Ni₈P₂S [C2/m]
functional: r2SCAN
mean atoms-in-molecules (AIM) basin volume for Ni: 10.3 Å³
mean atoms-in-molecules (AIM) basin volume for P: 12.0 Å³
mean atoms-in-molecules (AIM) basin volume for S: 13.9 Å³

BaPd₃Si₂ [P6/mmm]
functional: r2SCAN
mean atoms-in-molecules (AIM) basin volume for Ba: 24.3 Å³
mean atoms-in-molecules (AIM) basin volume for Pd: 20.0 Å³
mean atoms-in-molecules (AIM) basin volume for Si: 14.2 Å³

Mg₂Ag₃Ga [P2/m]
functional: r2SCAN
mean atoms-in-molecules (AIM) basin volume for Mg: 6.2 Å³
mean atoms-in-molecules (AIM) basin volume for Ag: 25.2 Å³
mean atoms-in-molecules (AIM) basin volume for Ga: 16.9 Å³

Na₃Li₂AgCl₆ [C2/m]
functional: r2SCAN
mean atoms-in-molecules (AIM) basin volume for Na: 8.9 Å³
mean atoms-in-molecules (AIM) basin volume for Li: 3.9 Å³
mean atoms-in-molecules (AIM) basin volume for Ag: 19.3 Å³
mean atoms-in-molecules (AIM) basin volume for Cl: 31.6 Å³